DFT results

vacancy on the C site near the interface of SiO2 on the polar faces of 4H-polytype SiC, model 3, 0.7 Å into the 4H-SiC from interface 2, the C face, (000-1), of 4H-SiC against SiO2, at a site bonded to 4 Si by HSE06 (remark: one site in one model; this method missed its lab check) → one third of the trace of the 29Si hyperfine tensor A, atom with the most spin, charge state +1 -357.8 MHz